We ran harmonic transition-state theory on RPBE//rev-vdW-DF2 on Rh(CH₃)Cl₂(ads) → RhCl₂(ads) + CH₃(ads) on Rh(111) and found that its log10 of the forward rate constant in s⁻¹ (200 °C) is 7.2, its log10 of the forward rate constant in s⁻¹ (300 °C) is 8.0, its log10 of the forward rate constant in s⁻¹ (400 °C) is 8.6 and its log10 of the backward rate constant in s⁻¹ (300 °C, per site at unit coverages) is 8.4.

We ran harmonic transition-state theory on optB88-vdW//rev-vdW-DF2 on surface decomposition of CCN* to C2* + N* on the Si termination of tetragonal-phase MoSi₂(112) (remark: the same calculation in rev-vdW-DF2 missed its lab check on barriers; a much lower path may exist) and found that its log10 of the forward rate constant in s⁻¹ (200 °C) is -4.9, its log10 of the forward rate constant in s⁻¹ (300 °C) is -1.8 and its log10 of the forward rate constant in s⁻¹ (400 °C) is 0.4.

When cyclo[CH(SiI₂)CHCHCHCH]_ads → cyclo[CH(SiI)CHCHCHCH]_ads + I_ads at the Ni/Si-terminated NiSi(111) surface is calculated with harmonic transition-state theory on optB88-vdW//rev-vdW-DF2 (remark: the same calculation in rev-vdW-DF2 missed its lab check on barriers), the log10 of the forward rate constant in s⁻¹ (200 °C) is 13.0, the log10 of the forward rate constant in s⁻¹ (300 °C) is 13.1, the log10 of the forward rate constant in s⁻¹ (400 °C) is 13.1 and the log10 of the backward rate constant in s⁻¹ (300 °C, per site at unit coverages) is 10.4.

We ran harmonic transition-state theory on rev-vdW-DF2 on the loss of one H atom from adsorbed Ti(NH₂)Cl to the N/Ti-terminated TiN(100) surface, leaving Ti(NH)Cl* and H* (remark: this method missed its lab check on barriers; the barrier may be too low, as DFT didn't follow the whole path) and found that its log10 of the forward rate constant in s⁻¹ (200 °C) is 5.7, its log10 of the forward rate constant in s⁻¹ (300 °C) is 7.0, its log10 of the forward rate constant in s⁻¹ (400 °C) is 7.9 and its log10 of the backward rate constant in s⁻¹ (300 °C, per site at unit coverages) is 11.3.

When IrCl(CO)* dissociation to Ir(CO)* + Cl* at the (111) surface of iridium is calculated with harmonic transition-state theory on RPBE//rev-vdW-DF2, the log10 of the forward rate constant in s⁻¹ (200 °C) is 6.5, the log10 of the forward rate constant in s⁻¹ (300 °C) is 7.7, the log10 of the forward rate constant in s⁻¹ (400 °C) is 8.6 and the log10 of the backward rate constant in s⁻¹ (300 °C, per site at unit coverages) is 10.7.

When Ru(10-15): C₂H₂* → 2 CH* is calculated with harmonic transition-state theory on rev-vdW-DF2 (remark: this method missed its lab check on barriers), the log10 of the forward rate constant in s⁻¹ (200 °C) is 1.8, the log10 of the forward rate constant in s⁻¹ (300 °C) is 3.8, the log10 of the forward rate constant in s⁻¹ (400 °C) is 5.2, the log10 of the backward rate constant in s⁻¹ (300 °C, per site at unit coverages) is 0.2 and the log10 of the reaction probability per collision from the gas (300 °C) is 0.0.

When AlF₃* dissociation to AlF₂* + F* at the (321) surface of molybdenum is calculated with harmonic transition-state theory on RPBE//rev-vdW-DF2, the log10 of the forward rate constant in s⁻¹ (200 °C) is 10.4, the log10 of the forward rate constant in s⁻¹ (300 °C) is 10.9, the log10 of the forward rate constant in s⁻¹ (400 °C) is 11.2, the log10 of the backward rate constant in s⁻¹ (300 °C, per site at unit coverages) is 8.3 and the log10 of the reaction probability per collision from the gas (300 °C) is 0.0.

We ran harmonic transition-state theory on RPBE//rev-vdW-DF2 on surface decomposition of WOF* to WO* + F* on the Si termination of tetragonal-phase WSi₂(112) and found that its log10 of the forward rate constant in s⁻¹ (200 °C) is 2.7, its log10 of the forward rate constant in s⁻¹ (300 °C) is 4.4, its log10 of the forward rate constant in s⁻¹ (400 °C) is 5.7 and its log10 of the backward rate constant in s⁻¹ (300 °C, per site at unit coverages) is -0.8.

We ran harmonic transition-state theory on optB88-vdW//rev-vdW-DF2 on the fragmentation of a C6 chain adsorbed on Si-terminated CoSi₂(111) into surface-bound CCCCC and adsorbed atomic carbon (chain-C6: a chain of bare carbon atoms) (remark: the same calculation in rev-vdW-DF2 missed its lab check on barriers; the surface itself rearranges) and found that its log10 of the forward rate constant in s⁻¹ (200 °C) is 0.9, its log10 of the forward rate constant in s⁻¹ (300 °C) is 3.1 and its log10 of the forward rate constant in s⁻¹ (400 °C) is 4.6.

When SiH₂Cl₂* dissociation to SiH₂Cl* + Cl* at the (111) surface of copper is calculated with harmonic transition-state theory on rev-vdW-DF2 (remark: this method missed its lab check on barriers), the log10 of the forward rate constant in s⁻¹ (200 °C) is 8.3, the log10 of the forward rate constant in s⁻¹ (300 °C) is 9.1, the log10 of the forward rate constant in s⁻¹ (400 °C) is 9.7, the log10 of the backward rate constant in s⁻¹ (300 °C, per site at unit coverages) is 5.1 and the log10 of the reaction probability per collision from the gas (300 °C) is -3.4.

When the loss of one H atom from adsorbed CH₂CHCHC to the Al/Ni-terminated NiAl(110) surface, leaving CHCHCHC* and H* is calculated with harmonic transition-state theory on r²SCAN+rVV10//rev-vdW-DF2 (remark: the same calculation in rev-vdW-DF2 missed its lab check on barriers), the log10 of the forward rate constant in s⁻¹ (200 °C) is 8.7, the log10 of the forward rate constant in s⁻¹ (300 °C) is 9.3, the log10 of the forward rate constant in s⁻¹ (400 °C) is 9.7 and the log10 of the backward rate constant in s⁻¹ (300 °C, per site at unit coverages) is 7.6.

We ran harmonic transition-state theory on rev-vdW-DF2 on CHCNC* → CHC* + CN* on Al/Ir-terminated IrAl(110) (remark: this method missed its lab check on barriers) and found that its log10 of the forward rate constant in s⁻¹ (200 °C) is 10.6, its log10 of the forward rate constant in s⁻¹ (300 °C) is 11.1, its log10 of the forward rate constant in s⁻¹ (400 °C) is 11.5 and its log10 of the backward rate constant in s⁻¹ (300 °C, per site at unit coverages) is 7.1.